DFT results

[PET-OMAD-S (machine-learned potential)] cubic diplatinum silicide (Fm-3m): shear modulus (Hill average) = 40.86 GPa, Young's modulus (Hill average) = 115.5 GPa, elastic constant C11 = 257.0 GPa, elastic constant C12 = 204.3 GPa, elastic constant C44 = 54.84 GPa, Poisson's ratio (Hill average) = 0.413
[DFT (PBEsol)] In3P2As (Pmn21): shear modulus (Hill average) = 30.32 GPa, Young's modulus (Hill average) = 78.39 GPa, Poisson's ratio (Hill average) = 0.293, Vickers hardness (empirical estimate) = 4.579 GPa, longitudinal speed of sound in a polycrystal = 4.516 km/s, transverse speed of sound in a polycrystal = 2.446 km/s
[DFT (PBEsol)] cubic platinum ditelluride (Pa-3): shear modulus (Hill average) = 29.73 GPa, Young's modulus (Hill average) = 81.62 GPa, elastic constant C11 = 145.8 GPa, elastic constant C12 = 87.66 GPa, elastic constant C44 = 30.15 GPa, Poisson's ratio (Hill average) = 0.373
[DFT-LDA] monoclinic Be3MgO4 (Cm): shear modulus (Hill average) = 88.13 GPa, Young's modulus (Hill average) = 229.2 GPa, highest zone-centre vibration of the computed cell = 891.3 cm⁻¹, energy of mixing from BeO and MgO in the P63mc structure = 131.4 meV/atom, Poisson's ratio (Hill average) = 0.300, longitudinal speed of sound in a polycrystal = 10.10 km/s
[r2SCAN meta-GGA] rhombohedral CdMgSTe (R3m): shear modulus (Hill average) = 16.44 GPa, Young's modulus (Hill average) = 44.08 GPa, elastic constant C11 = 73.87 GPa, elastic constant C12 = 34.16 GPa, elastic constant C13 = 29.81 GPa
[PET-OMAD-S (machine-learned potential)] tetragonal AgSrSi3 (I4mm): shear modulus (Hill average) = 34.44 GPa, Young's modulus (Hill average) = 90.01 GPa, elastic constant C11 = 114.4 GPa, elastic constant C12 = 61.07 GPa, elastic constant C13 = 54.85 GPa, elastic constant C33 = 128.5 GPa
[PET-MAD-S 1.6 (machine-learned potential)] Y3ZnCu2 (P4/mmm): shear modulus (Hill average) = 33.33 GPa, Young's modulus (Hill average) = 85.72 GPa, elastic constant C11 = 111.3 GPa, elastic constant C12 = 43.64 GPa, elastic constant C13 = 45.28 GPa, elastic constant C33 = 109.2 GPa
[PET-OMAD-S+D3(BJ) (machine-learned potential)] trigonal La4Sb2S3 (P-3m1): shear modulus (Hill average) = 19.85 GPa, Young's modulus (Hill average) = 52.78 GPa, elastic constant C11 = 70.10 GPa, elastic constant C12 = 37.90 GPa, elastic constant C13 = 45.17 GPa, elastic constant C33 = 67.26 GPa
[PET-OMAD-S+D3(BJ) (machine-learned potential)] monoclinic Zn2Cd4SeS3Te2 (C2): shear modulus (Hill average) = 7.02 GPa, Young's modulus (Hill average) = 20.27 GPa, highest zone-centre vibration of the computed cell = 302.5 cm⁻¹, energy of mixing from Cd2ZnS2Te and Cd2ZnSe2Te in the I-4m2 structure = 1.282 meV/atom, Poisson's ratio (Hill average) = 0.444, longitudinal speed of sound in a polycrystal = 3.544 km/s
[SevenNet-0 (machine-learned potential)] hexagonal InNi2Ag (P63/mmc): shear modulus (Hill average) = 19.44 GPa, Young's modulus (Hill average) = 55.14 GPa, elastic constant C11 = 141.5 GPa, elastic constant C12 = 114.6 GPa, elastic constant C13 = 77.70 GPa, elastic constant C33 = 182.9 GPa
[PET-MAD-S 1.6 (machine-learned potential)] RbCdIrIBr3Cl2 (P1): shear modulus (Hill average) = 6.44 GPa, Young's modulus (Hill average) = 16.97 GPa, highest zone-centre vibration of the computed cell = 305.4 cm⁻¹, energy of mixing from RbCdIrBr4Cl2 and RbCdIrI4Cl2 in the C2 structure = -3.045 meV/atom, Poisson's ratio (Hill average) = 0.318, longitudinal speed of sound in a polycrystal = 2.310 km/s
[PET-MAD-S 1.6 (machine-learned potential)] rhombohedral ordered InP0.4Sb0.6 (R3m): shear modulus (Hill average) = 22.24 GPa, Young's modulus (Hill average) = 58.00 GPa, elastic constant C11 = 81.47 GPa, elastic constant C12 = 32.72 GPa, elastic constant C13 = 30.59 GPa, elastic constant C33 = 93.85 GPa